DFT results

According to PBEsol, tetragonal Os2PO5 (space group I41/amd, No. 141) (-2% axial strain in the [001] direction) has a density of states within about 0.4 eV of the Fermi level of 0.122 states/eV per atom and a uniaxial stress, positive in tension of -2.708 GPa.
At the MACE-MPA-0 (machine-learned potential) level, monoclinic Co6Ru (space group C2/m, No. 12) (remark: without LO-TO splitting) shows a top optical phonon of 208 cm⁻¹.
According to HSE06, monoclinic Rh3IrMo8Nb4 (space group Cm, No. 8) has a density of states within about 0.4 eV of the Fermi level of 0.749 states/eV per atom.
According to GW (G0W0@r²SCAN), monoclinic C14H4S12 (space group P21, No. 4) has a computed band gap of 3.0 eV.
According to HSE06, AgZrNO (space group P4/mmm) has a density of states within about 0.2 eV of the Fermi level of 0.179 states/eV per atom and a mean Fermi velocity of 7.596 10⁵ m/s.
According to HSE06+D3, GeBr3 (space group R-3) (on the lattice of GeI3) (remark: doubtful) has a hole mass (harmonic mean over directions) of 2.401 m_e.
According to PET-OMat-S (machine-learned potential), hexagonal Ni3TiSiGe (space group P-6m2, No. 187) has a volume of 13 Å³ per atom.
At the LDA level, trigonal AuAg2 (space group P-3m1, No. 164) shows a volume of 16 Å³ per atom.
According to PBEsol+D3(BJ), rhombohedral CS14 (space group R-3m, No. 166) (pressure: 1.5 GPa) (remark: without LO-TO splitting) has a top optical phonon of 1520 cm⁻¹.
According to PBEsol, PdCuIn2 (space group P-6m2) has a volume of 18 Å³ per atom.
According to r2SCAN, orthorhombic Al2Ru (space group Fddd, No. 70) (+3.6% axial strain in the [010] direction) has an energy relative to the unstrained cell of 15.89 meV/atom and a uniaxial stress, positive in tension of 9.829 GPa.
At the LDA level, Cd2SeTe (space group P3m1) (remark: doubtful: the gap is so narrow that the bands may be crossed or inverted) shows a computed band gap of 0.1 eV.